| Formula | Symmetry | System | experiment | Method | Remark | Result |
|---|---|---|---|---|---|---|
| Ba3Pb2O7 | I4/mmm | - | - | LAK | doubtful: it includes the strain energy of another functional's geometry | formation energy -2.11 eV/atom |
| Al3B2P3Sb2 | R3m | at 4 gigapascals | - | r2SCAN+D4 | - | density of states within about 0.2 eV of the Fermi level 0.105 states/eV per atom |
| ZrSSe | C2/m | on the lattice of SnSSe | - | PBE+D3(BJ) | - | hole mass (harmonic mean over directions) 0.347 m_e |
| monoclinic indium(II) selenide | - | - | InSe (phase not stated): density = 5.55 g/cm³ | r2SCAN+D3(BJ) | - | lattice constant a 11.72 Å; lattice constant b 4.103 Å; lattice constant c 4.761 Å; density 5.991 g/cm³; mean distance to the nearest neighbour 2.677 Å; β of the conventional cell 110.3 ° |